First-principles data

We ran MACE-MPA-0 (machine-learned potential) on BaSrHf2O6 [P4/mmm] (P4/mmm-type order, 67% pairs of dissimilar atoms) and found that its energy relative to the P4/mmm ordering with 33% unlike pairs is 1.817 meV per atom.